[r2SCAN+D3(BJ)] cubic barium zirconium tin oxide Ba2ZrSnO6 (Fm-3m), selenium on the oxygen site, on 1 of 24 sublattice sites: substitution energy E_sub = 5.6 eV